First-principles data

| Formula | System | Theory | Remark | Result |
|---|---|---|---|---|
| gaseous SnH2(OMe) | name: dihydrido(methoxo)tin | G0W0@ωB97X-D3(BJ)//ωB97X-D3(BJ) | not checked against measurements | ionisation energy of occupied level 13, counted from the highest, degenerate levels grouped 30.1 eV |
| gaseous 4-FC6H4NH2 | name: 4-fluoroaniline | G0W0@ωB97X-D3(BJ)//ωB97X-D3(BJ) | - | ionisation energy of occupied level 13, counted from the highest, degenerate levels grouped 17.6 eV; ionisation energy of occupied level 14, counted from the highest, degenerate levels grouped 18.1 eV; ionisation energy of occupied level 15, counted from the highest, degenerate levels grouped 19.9 eV |
| gaseous Ti(MeCp)Cl3 | name: trichloro(methylcyclopentadienyl)titanium | G0W0@ωB97X-D3(BJ)//ωB97X-D3(BJ) | not checked against measurements | ionisation energy of occupied level 13, counted from the highest, degenerate levels grouped 15.4 eV; ionisation energy of occupied level 14, counted from the highest, degenerate levels grouped 17.7 eV; ionisation energy of occupied level 15, counted from the highest, degenerate levels grouped 18.7 eV; ionisation energy of occupied level 16, counted from the highest, degenerate levels grouped 19.1 eV; ionisation energy of occupied level 17, counted from the highest, degenerate levels grouped 22.3 eV; ionisation energy of occupied level 18, counted from the highest, degenerate levels grouped 23.6 eV |
| gaseous RuF6 | name: ruthenium hexafluoride | G0W0@ωB97X-D3(BJ)//ωB97X-D3(BJ) | not checked against measurements | ionisation energy of occupied level 13, counted from the highest, degenerate levels grouped 20.4 eV; ionisation energy of occupied level 14, counted from the highest, degenerate levels grouped 36.5 eV; ionisation energy of occupied level 15, counted from the highest, degenerate levels grouped 37.3 eV; ionisation energy of occupied level 16, counted from the highest, degenerate levels grouped 38.0 eV |